Simulation summary

low-density amorphous InGaZnO₄ (4.75 g/cm³), O atom (bonded to 2 In and 1 Ga at 1.93 to 2.10 Å), pristine, quenched model 3
functional: HSE06 on r²SCAN geometries
remark: such values missed their lab check; a learned potential made the glass
¹⁷O quadrupolar coupling constant C_Q: 5.69 MHz